## aqueous equilibrium [FeCl3(H2O)3]⁻ + Cl⁻ ⇌ [FeCl4]²⁻ + 3 H2O
ωB97M-V/SMD//B3LYP-D4 with 12 explicit outer waters results
remark: this method missed its lab check; the method's mean absolute error on like measurements is 1.8 log units
log₁₀ K_bind (25 °C): -6.5
Δ_rG⦵(25 °C): 37.1 kJ mol⁻¹

## the aqueous equilibrium [In(CH3N5)(OH)(H2O)4]²⁺ + CH2N5⁻ ⇌ [In(CH2N5)(CH3N5)(OH)(H2O)3]⁺ + H2O, ligand, in any protonation state: 5-aminotetrazolate
ωB97M-V/SMD//B3LYP-D4 with no outer waters results
remark: this method missed its lab check; the method's mean absolute error on like measurements is 8.1 log units
log₁₀ K_bind (25 °C): 6.8
Δ_rG⦵(25 °C): -38.5 kJ mol⁻¹

## [Mo(H₂O)₆]³⁺(aq) + NH₃(aq) ⇌ [Mo(NH₃)(H₂O)₅]³⁺(aq) + H₂O
ωB97M-V/SMD//B3LYP-D4 with 12 explicit outer waters results
remark: this method missed its lab check; the method's mean absolute error on like measurements is 1.8 log units
log₁₀ K_bind (25 °C): 7.6
Δ_rG⦵(25 °C): -43.3 kJ mol⁻¹

## aqueous complexation reaction [Zn(H₂O)₆]2+ + CH₅N = [Zn(CH₅N)(H₂O)₅]2+ + H₂O, ligand, in any protonation state: methylamine
ωB97M-V/SMD//B3LYP-D4 with 12 explicit outer waters plus a DLPNO-CCSD(T) correction found without them results
remark: the same calculation in ωB97M-V/SMD missed its lab check; the method's mean absolute error on like measurements is 2.3 log units
log₁₀ K_bind (25 °C): 4.5

## binding of C₄H₄O₆²⁻ to [Zn(H₂O)₆]²⁺ yielding [Zn(C₄H₄O₆)(H₂O)₅] + H₂O in aqueous solution, ligand, in any protonation state: L-tartrate
r²SCAN-D4/SMD//B3LYP-D4 with 12 explicit outer waters results
remark: the same calculation in ωB97M-V/SMD missed its lab check; the method's mean absolute error on like measurements is 1.9 log units
log₁₀ K_bind (25 °C): 6.6

## aqueous equilibrium [LaCl(H2O)7]²⁺ + Cl⁻ ⇌ [LaCl2(H2O)7]⁺
ωB97M-V/SMD//B3LYP-D4 with no outer waters results
remark: this method missed its lab check; the method's mean absolute error on like measurements is 8.1 log units
log₁₀ K_bind (25 °C): 4.1
Δ_rG⦵(25 °C): -23.5 kJ mol⁻¹

## reaction of aqueous Fe(CN)₃(H₂O)₃ with CN⁻ to form Fe(CN)₄(H₂O)₂⁻ and H₂O, ligand, in any protonation state: cyanide
PBE0-D3(BJ)/SMD//B3LYP-D4 with no outer waters results
remark: the same calculation in ωB97M-V/SMD missed its lab check; the method's mean absolute error on like measurements is 8.8 log units
log₁₀ K_bind (25 °C): 16.1

## reaction [TiCl(H₂O)₅]²⁺(aq) + Cl⁻(aq) ⇌ [TiCl₂(H₂O)₄]⁺(aq) + H₂O
PBE0-D3(BJ)/SMD//B3LYP-D4 with 12 explicit outer waters results
remark: the same calculation in ωB97M-V/SMD missed its lab check; the method's mean absolute error on like measurements is 2.2 log units
log₁₀ K_bind (25 °C): -0.1

## aqueous complexation reaction [Mn(NH₃)(H₂O)₅]2+ + NH₃ = [Mn(NH₃)₂(H₂O)₄]2+ + H₂O
PBE0-D3(BJ)/SMD//B3LYP-D4 with 12 explicit outer waters results
remark: the same calculation in ωB97M-V/SMD missed its lab check; the method's mean absolute error on like measurements is 2.2 log units
log₁₀ K_bind (25 °C): 2.2

## the aqueous equilibrium [Fe(CN)2(H2O)4] + CN⁻ ⇌ [Fe(CN)3(H2O)3]⁻ + H2O, ligand, in any protonation state: cyanide
r²SCAN-D4/SMD//B3LYP-D4 with 12 explicit outer waters results
remark: the same calculation in ωB97M-V/SMD missed its lab check; the method's mean absolute error on like measurements is 1.9 log units; a species may have a lower form
log₁₀ K_bind (25 °C): 5.2

## the aqueous equilibrium [Ga(H2O)6]³⁺ + S2O3²⁻ ⇌ [Ga(S2O3)(H2O)5]⁺ + H2O, ligand, in any protonation state: thiosulfate
ωB97M-V/C-PCM//B3LYP-D4 with no outer waters results
remark: the same calculation in ωB97M-V/SMD missed its lab check
log₁₀ K_bind (25 °C): 24.0

## the aqueous equilibrium [MoF6(H2O)] + F⁻ ⇌ [MoF7]⁻ + H2O
PBE0-D3(BJ)/SMD//B3LYP-D4 with no outer waters results
remark: the same calculation in ωB97M-V/SMD missed its lab check; the method's mean absolute error on like measurements is 8.8 log units
log₁₀ K_bind (25 °C): 23.3